Task: estimate the GAM result for BaTa2O6 (barium metatantalate) (P-31m, #162).
Answer: calculated min. direct gap 4.394 eV
Experiment gives BaTa2O6 (tetragonal, P4/mbm) a band gap of 3.8 eV.

Q: What does PBEsol give for InBN2 (I-42d, #122)?
A: The electron effective mass m* is 0.33 m₀.

Task: estimate the r²SCAN result for Nb2W5(10-11) surface (R-3m, #166) (slab thickness = 7.6 Å).
Answer: average nearest-neighbor distance ⟨d_NN⟩ 2.640 Å, vertical distance between the film's topmost and bottommost nuclei 6.503 Å and separation of the closest pair of atoms 2.504 Å

Task: estimate the mBEEF result for a (100)-cut slab of Fe4Ni5 (~11 Å slab cut parallel to {110} of the cubic parent structure, with Ru occupying the outermost Fe sites).
Answer: D(E) averaged from about 0.2 eV below to about 0.2 eV above E_F 0.762 states/eV per atom, spin polarisation near the Fermi level -55.18 % and largest atomic spin magnetic moment 3.016 μB

Task: estimate the PBEsol result for the V_Ti⁰ defect (next to 6 Al, 2 Cu and 4 Ti) in Ti6CuAl5 (Cmmm, #65) (pure-element reservoirs, 36-atom supercell).
Answer: defect formation energy 2.11 eV

Task: estimate the r²SCAN result for the Cr_Ir defect in D019 MoIr3 (1 in every 18 substituted).
Answer: lattice constant a 5.487 Å, c-axis length 4.377 Å, ⟨d_NN⟩ (dopant site, 12-fold coordination) 2.693 Å and atomic volume change ΔΩ/Ω_0 -0.693 %

Q: What does HISS give for a (110)-cut slab of PtSi (platinum monosilicide) (~8 Å thick)?
A: The calculated E_gap is 0.00 eV.

Q: What does r2SCAN+D3(BJ) give for the Sb_Ta defect in Ba2TaRuO6 (Fm-3m, #225) (1 in every 4 substituted)?
A: The D(E) averaged from about 0.4 eV below to about 0.4 eV above E_F is 0.254 states/eV per atom, the spin polarisation near the Fermi level is -77.46 %, the net spin magnetization integrated over the cell is 4.017 μB and the largest atomic spin magnetic moment is 0.729 μB.

Q: What does HSE06 give for the Cd_Ag defect in 2H-silver nickel oxide (P63/mmc, #194) (1 in every 8 substituted) (remark: doubtful: it includes the strain energy of another functional's geometry)?
A: The substitution energy is -1.20 eV.

Task: estimate the r2SCAN+rVV10 result for the B_i⁰ defect in Mg4Zn3 (R-3, #148) (28-atom host supercell, Zn-rich regime) (remark: doubtful).
Answer: defect formation energy 1.72 eV

Task: estimate the HSE12 result for a (110) film of Cs2CrF6 (about 13 Å thick, with Br for the outermost F) (remark: doubtful: this k-mesh is coarse for a metal).
Answer: E_vac − E_F 6.99 eV

Task: estimate the HSEsol result for Ge3Sb2SeTe5 (Cm, #8) (remark: doubtful).
Answer: D(E) averaged from about 0.4 eV below to about 0.4 eV above E_F 0.209 states/eV per atom

Q: What does r²SCAN give for the (101) surface of CaFe2Si2 (I4/mmm) (3.6 Å film) (remark: doubtful)?
A: The spin polarisation near the Fermi level is 15.13 %.

Task: estimate the r²SCAN result for Co4Zn(100) surface (I4/m, #87) (slab thickness = 8.3 Å).
Answer: calculated E_gap 0.00 eV

Task: estimate the HSE06 result for Ca2ScRh7P3 (I-4m2).
Answer: D(E) averaged from about 0.4 eV below to about 0.4 eV above E_F 0.444 states/eV per atom

Task: estimate the r²SCAN result for the Zr_Pd⁰ defect in Zr6PtPd (Pm-3, #200) (32 atoms per supercell).
Answer: D(E) averaged from about 0.4 eV below to about 0.4 eV above E_F 1.115 states/eV per atom